Q: What does a mean-field microkinetic model on r2SCAN+rVV10//rev-vdW-DF2 (worse than guessing on published processes) give for thermal ALD of copper on Cu(111) from Cu(1-dimethylamino-2-propoxide)2 with Si2H6 as co-reactant (doses: 10 Pa for 2 s then 100 Pa for 10 s, with 5 s purges, dmap: 1-dimethylamino-2-propoxide) (remark: this model missed its lab check; depends on steps whose barriers are unknown; deposition by the precursor itself is probably false at low temperatures; the precursor already loosens a ligand as it lands; the model has no sink for the precursor's carbon, so any that stays limits growth; unlimited, CVD-like growth from an endless supply of gas, with solid SiC favoured)?
A: The net Cu growth per cycle (400 °C) is 120000 atoms/nm².